Calculated properties

Compound & Symmetry & Case & Functional & Remark & Result \\
\hline
BaMg2Au2 & I4/mmm & - & PBEsol & - & lowest Γ-point phonon frequency excluding acoustic modes (imaginary reported as negative) 66.30 cm^-1; phonon-limited in-plane resistivity ρab at room temperature 13.08 micro-ohm cm; phonon-induced electrical resistivity in the c direction at room temperature 15.75 micro-ohm cm; electron-phonon coupling strength λ 0.277; average distance an electron travels between collisions at room temperature 11.57 nm \\
TiNi5 & Cmmm & - & PET-OMat-S (machine-learned potential) & - & lowest Γ-point phonon frequency excluding acoustic modes (imaginary reported as negative) 173.0 cm^-1 \\
BaPdZn2Ge & Imm2 & pressure: 2 GPa & PET-MAD-S 1.6 (machine-learned potential) & - & lowest Γ-point phonon frequency excluding acoustic modes (imaginary reported as negative) 39.14 cm^-1 \\
NiPtF6 & R-3 & biaxially strained by -0.75% in the (10-10) plane & PBEsol & - & lowest Γ-point phonon frequency excluding acoustic modes (imaginary reported as negative) 154.2 cm^-1 \\
FePd3Al4 & P4/mmm & - & HSE06 & - & lowest Γ-point phonon frequency excluding acoustic modes (imaginary reported as negative) 81.27 cm^-1 \\
Al5N2As3 & Imm2 & on the lattice of Ga5N2As3 & r²SCAN & - & lowest Γ-point phonon frequency excluding acoustic modes (imaginary reported as negative) 96.02 cm^-1 \\
Ba2LaNbO6 & I4/m & - & PET-OMAD-S (machine-learned potential) & - & lowest Γ-point phonon frequency excluding acoustic modes (imaginary reported as negative) -70.19 cm^-1 \\
In4NP2As & P3m1 & - & PBEsol & - & lowest Γ-point phonon frequency excluding acoustic modes (imaginary reported as negative) 35.44 cm^-1 \\
CaRhAl4Si2 & P4/mmm & - & PET-OMat-S (machine-learned potential) & - & lowest Γ-point phonon frequency excluding acoustic modes (imaginary reported as negative) 106.5 cm^-1 \\
Zn2HfO4 & Imma & - & HSE06 & - & lowest Γ-point phonon frequency excluding acoustic modes (imaginary reported as negative) 48.94 cm^-1 \\
YScGa2N4 & C2/m & - & r²SCAN & - & lowest Γ-point phonon frequency excluding acoustic modes (imaginary reported as negative) 120.2 cm^-1; relative permittivity εr (electronic contribution, averaged over directions) 7.913; orientationally averaged refractive index in the long-wavelength limit 2.813 \\
KScS2 & R-3m & - & SOGGA & - & lowest Γ-point phonon frequency excluding acoustic modes (imaginary reported as negative) 119.4 cm^-1 \\
Zn7Se4S2Te & Cm & sheared by +5.4% between the [001] and [010] axes & PBEsol & - & lowest Γ-point phonon frequency excluding acoustic modes (imaginary reported as negative) 38.60 cm^-1 \\
NaBaBi & F-43m & - & PBEsol & - & lowest Γ-point phonon frequency excluding acoustic modes (imaginary reported as negative) 95.68 cm^-1; birefringence Δn (ne − no) 0.000 \\
BaAg2SnS4 & I222 & uniaxially strained by -1.2% along [010] & r²SCAN & - & lowest Γ-point phonon frequency excluding acoustic modes (imaginary reported as negative) 48.09 cm^-1 \\
VCr2 & Fd-3m & lattice fixed to that of NbCr2 & r²SCAN & doubtful & lowest Γ-point phonon frequency excluding acoustic modes (imaginary reported as negative) 174.8 cm^-1 \\
Ba2La2Ag2SeS5 & Cm & - & SevenNet-0 (machine-learned potential) & - & lowest Γ-point phonon frequency excluding acoustic modes (imaginary reported as negative) 19.54 cm^-1 \\
AcAgOSe & P4/nmm & biaxially strained by +1.5% in the (110) plane & PBEsol & - & lowest Γ-point phonon frequency excluding acoustic modes (imaginary reported as negative) 41.92 cm^-1 \\
ScBiO4 & Cmmm & - & r²SCAN & - & lowest Γ-point phonon frequency excluding acoustic modes (imaginary reported as negative) 104.0 cm^-1; average lattice thermal conductivity at room temperature 23.02 W/mK; κl,avg (300 K, no isotope scattering) 23.04 W/mK \\
GaAl3As4 & P-4m2 & - & PBEsol & - & lowest Γ-point phonon frequency excluding acoustic modes (imaginary reported as negative) 71.22 cm^-1; average lattice thermal conductivity at room temperature 38.28 W/mK; lattice thermal conductivity perpendicular to the c axis at room temperature 40.32 W/mK; c-axis lattice thermal conductivity at room temperature 34.20 W/mK; κl,avg (300 K, no isotope scattering) 38.55 W/mK \\
KMg2Cd2As3 & R-3m & - & PBEsol & - & lowest Γ-point phonon frequency excluding acoustic modes (imaginary reported as negative) 43.96 cm^-1; average lattice thermal conductivity at room temperature 1.686 W/mK; lattice thermal conductivity perpendicular to the c axis at room temperature 2.106 W/mK; c-axis lattice thermal conductivity at room temperature 0.846 W/mK; κl,avg (300 K, no isotope scattering) 1.696 W/mK \\
NaS & P-1 & - & r²SCAN & - & lowest Γ-point phonon frequency excluding acoustic modes (imaginary reported as negative) 94.25 cm^-1; relative permittivity εr (electronic contribution, averaged over directions) 3.385; orientationally averaged refractive index in the long-wavelength limit 1.840 \\
AgCu5 & R32 & - & PBEsol & - & lowest Γ-point phonon frequency excluding acoustic modes (imaginary reported as negative) 92.18 cm^-1; phonon-limited in-plane resistivity ρab at room temperature 2.715 micro-ohm cm; phonon-induced electrical resistivity in the c direction at room temperature 3.005 micro-ohm cm; electron-phonon coupling strength λ 0.173; average distance an electron travels between collisions at room temperature 29.33 nm \\
NiZrO3 & R-3 & biaxially strained by +1.5% in the (10-10) plane & MACE-MPA-0 (machine-learned potential) & - & lowest Γ-point phonon frequency excluding acoustic modes (imaginary reported as negative) 145.6 cm^-1 \\
LuZn3InO6 & R3m & - & SevenNet-l3i5+D3(BJ) (machine-learned potential) & - & lowest Γ-point phonon frequency excluding acoustic modes (imaginary reported as negative) 45.58 cm^-1 \\
ScCuMnGe2 & I-4m2 & - & PBEsol & - & lowest Γ-point phonon frequency excluding acoustic modes (imaginary reported as negative) 113.9 cm^-1 \\
Mg2SnSiN4 & I-42m & pressure: 2 GPa & r²SCAN & - & lowest Γ-point phonon frequency excluding acoustic modes (imaginary reported as negative) 211.4 cm^-1; relative permittivity εr (electronic contribution, averaged over directions) 4.905; orientationally averaged refractive index in the long-wavelength limit 2.215; birefringence Δn (ne − no) -0.172 \\
CaAgSeCl & R-3m & +3% (0001) biaxial strain, out-of-plane dimension fixed & MACE-MPA-0+D3(BJ) (machine-learned potential) & - & lowest Γ-point phonon frequency excluding acoustic modes (imaginary reported as negative) 39.19 cm^-1 \\
Sr2CdSb2 & Cmc2_1 & - & r²SCAN & - & lowest Γ-point phonon frequency excluding acoustic modes (imaginary reported as negative) 52.10 cm^-1 \\
rutile vanadium dioxide & P4_2/mnm & uniaxially strained by +2% along [110] & HSE12s & - & lowest Γ-point phonon frequency excluding acoustic modes (imaginary reported as negative) -359.0 cm^-1 \\
Pd3In & Pm-3m & uniaxially strained by +1.6% along [110] & rev-vdW-DF2 & - & lowest Γ-point phonon frequency excluding acoustic modes (imaginary reported as negative) 111.7 cm^-1 \\
Sr6Ag3AlSn2 & C2 & - & SevenNet-0 (machine-learned potential) & - & lowest Γ-point phonon frequency excluding acoustic modes (imaginary reported as negative) 46.19 cm^-1 \\